{"compound": "gaseous Co(tBu-dad)2⁺", "system": "triplet, cation of: bis(1,4-di-tert-butyl-1,4-diazabutadiene)cobalt", "method": "ωB97X-D3(BJ)", "zero point energy (ZPE) [eV]": 15.915}
{"compound": "reaction Mo(N(CH3)2)4(g) + 4 NH3(g) → Mo(s) + 8 HCN(g) + 14 H2(g)", "method": "RPBE//rev-vdW-DF2", "remark": "this method missed its lab check, putting depositions too far uphill", "ZPE-uncorrected reaction energy (electronic energies only) [eV]": 14.67, "Gibbs free energy of reaction at 200 °C and 1 bar partial pressure of each gas [eV]": 0.44, "Gibbs free energy of reaction at 300 °C and 1 bar partial pressure of each gas [eV]": -1.83, "Gibbs free energy of reaction at 400 °C and 1 bar partial pressure of each gas [eV]": -4.14}
{"compound": "Sn at the Ir(111)/β-Si3N4(0001) coincidence interface", "system": "most stable site, one solute atom per 1.60 nm², matched at 25:3 surface cells, rotated by 30°, Si3N4 strained by 3.2% and 3.2%", "method": "r2SCAN", "remark": "an idealized interface, with no sites tried inside the Si3N4", "distance from the Sn solute to the nearest Ir atom [Å]": 2.64, "distance from the Sn solute to the nearest N atom [Å]": 2.96, "distance from the Sn solute to the nearest Si atom [Å]": 3.54, "Bader charge of solute Sn [e]": 1.03, "atomic volume of the Sn solute (Voronoi) [Å3]": 17.5}
{"compound": "GaN", "system": "Mn_Ga-Sn_Ga associate, charge 0, spin 5/2, about C1 symmetry, nucleus: Ga with 4 N at 1.90 to 1.96 Å, 3.14 Å from the atom with the most spin", "method": "HSE06", "remark": "the isotropic part lacks core polarization", "smallest-magnitude principal value of the ⁶⁹Ga hyperfine tensor [MHz]": 7.12, "⁶⁹Ga A-tensor eigenvalue of intermediate magnitude [MHz]": 8.00, "principal value of A(⁶⁹Ga) with the greatest magnitude [MHz]": 9.31}
{"compound": "α-quartz SiO2(0001), fully dehydroxylated, Si–O–Si bridged", "system": "etch step (*O)2SiF2 + HCl(g) → (*O)SiClF2 + *OH (HCl breaking the Si-O back bond; once the site has reacted with 2 HF), 1.44 nm² cell", "method": "r2SCAN+rVV10", "Δμ_⊥ per cell (initial surface → TS, outward positive) [e Å]": -0.29, "dipole change Δμ per cell along the outward surface normal (adsorbed-product state minus starting surface) [e Å]": 0.16}
{"compound": "TaN", "space_group": "P-6m2, hexagonal", "system": "V_Ta–S complex, S next to 2 N, including the vacancy's formation, S taken from S2 gas, removed Ta referred to the pure element", "method": "r2SCAN", "remark": "not checked against measurements", "dissolution energy neglecting zero-point vibrations [eV]": 5.87, "ZPE-corrected solution energy [eV]": 5.89}
{"compound": "Pd_6/RuO2(110) (clean surface)", "system": "lowest form found, unreacted with the surface", "method": "r2SCAN+rVV10", "remark": "this method missed its lab check; the slab's magnetism may be an artefact", "E_b = [n E_adatom/slab − E_cluster/slab − (n − 1) E_slab]/n [eV]": 0.80, "E_detach (one atom to an isolated adatom) [eV]": 0.55, "binding energy per atom relative to free atoms (positive = bound) [eV]": 3.41, "fragmentation energy, N → 4 + 2 atoms, both fragments adsorbed [eV]": 1.41, "fragmentation energy, N → 3 + 3 atoms, both fragments adsorbed [eV]": 1.53}
{"compound": "amorphous In-Ga-Zn oxide (In:Ga:Zn = 5:1:3)", "system": "Ga atom (bonded to 4 O; to 5 O without the defect; 3.56 Å from the defect) at an O vacancy holding one H (charge -1; as H on metal; the missing O was bonded to 2 In and 2 Zn; nearest metals In at 1.7 Å, In at 2.0 Å, Zn at 2.3 Å, Zn at 2.9 Å and Ga at 3.6 Å)", "method": "r2SCAN", "remark": "such values missed their lab check; a learned potential made the glass; it may ionize in a larger cell; metals trap two of the electrons, and in HSE06 such forms are almost never as stable as charge +1", "⁷¹Ga NMR quadrupolar coupling parameter C_Q [MHz]": 9.1, "asymmetry parameter η of the electric field gradient tensor": 0.63}
{"compound": "reaction Ir(MeCp)(cod)* → Ir(cyclo[CCH2CH2CHCHCH2CH2CH])(MeCp)* + H* on Ir(211) precovered with 7.7 O per nm²", "system": "1.82 nm² cell, cod: 1,5-cyclooctadiene", "method": "harmonic transition-state theory on optB88-vdW//rev-vdW-DF2", "remark": "the same calculation in rev-vdW-DF2 missed its lab check on clean surfaces' barriers; an adsorbed state may be short-lived; may be too fast, as any rise to the separated fragments isn't counted", "log10 of the rate constant of the forward reaction in s⁻¹ at 200 °C": -15.3, "log10 of the rate constant of the forward reaction in s⁻¹ at 300 °C": -11.0, "log10 of the rate constant of the forward reaction in s⁻¹ at 400 °C": -8.0}
{"compound": "a-HfO2 on monolayer WS2", "system": "O atom (bonded to 3 Hf at 1.99 to 2.12 Å; 3.9 Å from the defect's centre; 3.3 Å into the amorphous HfO2 from the interface) at an O vacancy (charge +2; 2.1 Å into the amorphous HfO2 from the interface) in a stack", "method": "PBEsol ΔSCF on HSE06+D3(BJ) geometries", "remark": "atoms' shifts narrowly missed their lab check; one small model of the interface; includes a wider rearrangement of the stack", "oxygen 1s binding energy minus its average over the interior of the amorphous HfO2 lacking the defect [eV]": 0.78, "initial-state contribution to the O 1s core-level shift relative to the mean line position inside defect-free amorphous HfO2 [eV]": 0.71, "core-hole relaxation contribution to the O 1s chemical shift vs. the defect-free a-HfO2 interior average [eV]": 0.07}
{"compound": "4H-SiC", "system": "As_Si-N_i associate, 4H polytype, charge 0, C1 symmetry", "method": "r2SCAN", "N–C bond length at the defect [Å]": 1.417, "total spin magnetic moment [μB]": 0}
{"compound": "H_i near the SiO2/Al0.25Ga0.75N interfaces (polar faces of Al0.25Ga0.75N)", "system": "2.4 Å into the amorphous SiO2 from interface 2, the N face, (000-1), of Al0.25Ga0.75N against SiO2, bonded to 1 O at charge +1, bonded to 1 Ga at charge -1, Fermi level at the VBM of Al0.25Ga0.75N, against H2 molecules", "method": "HSE06", "remark": "one site in one model; not checked against measurements", "defect formation energy in charge state +1 [eV]": -2.83}
{"compound": "B on Si's site with added H near the interface of nitrided SiO2 on 4H-SiC(11-20)", "system": "1.9 Å into the 4H-SiC from interface 1", "method": "r2SCAN", "remark": "one site in one model; one charge is only metastable; the same calculation in HSE06 missed its lab check", "trap energy E_T − E_V for the +1/0 transition, with E_V of 4H-SiC [eV]": -0.58, "trap energy E_T − E_V for the 0/-1 transition, with E_V of 4H-SiC [eV]": 3.15}
{"compound": "aqueous-phase oxidation of SiF-Si at its Si-Si bond (corner site, H-passivated Si10 cluster, (111) model) by ClO⁻", "system": "3 further explicit waters, etchant at 1 mol/L, an alternative to the lowest path found, one-step oxidation", "method": "PBE0-D3(BJ)/SMD//B3LYP-D4", "remark": "this method missed its lab check; rough, as a constrained structure stands in for a saddle; only the oxidant's O transfer was searched, and its Cl transfer may be much faster", "overall free-energy barrier ΔG‡ (25 °C, largest climb from the reactants or any earlier minimum) [kJ mol⁻¹]": 49.3}
{"compound": "a-Ga-Zn-O (cation ratio Ga:Zn = 1:2)", "system": "11 non-hydroxyl O atoms (those within 4 Å of the defect) at interstitial H (charge -1; as a hydroxyl; nearest metals Zn at 2.5 Å, Ga at 2.5 Å, Zn at 2.6 Å, Ga at 2.7 Å and Zn at 2.8 Å)", "method": "r2SCAN", "remark": "not checked against measurements; a learned potential made the glass; it may ionize in a larger cell; metals trap two of the electrons, and in HSE06 such forms are almost never as stable as charge +1; without the cell's charged background, about 0.2 eV higher per unit of positive charge", "mean initial-state chemical shift in O 1s binding energy with respect to the same sites in the defect-free host [eV]": -0.20}
{"compound": "Si-terminated C49-TiSi2(021) (axes a < c < b) under thermal ALD of TiSi2 with TiI4, SiHCl3 and H2 pulses in that sequence", "system": "doses: 10 Pa for 2 s then 100 Pa for 10 s then 100 Pa for 10 s, with 5 s purges", "method": "a mean-field microkinetic model on rev-vdW-DF2 (worse than guessing on published processes)", "remark": "this model missed its lab check; some by-products' volatility is assumed; saturation is unsure, as dense layers rebuild the surface; no growth of TiSi2; that may be false, as this functional puts deposition too far uphill", "net per-cycle Si growth at 200 °C [atoms/nm²]": -0.017, "net per-cycle Ti growth at 200 °C [atoms/nm²]": -0.0083, "net per-cycle Si growth at 300 °C [atoms/nm²]": -0.28, "net per-cycle Ti growth at 300 °C [atoms/nm²]": -0.14}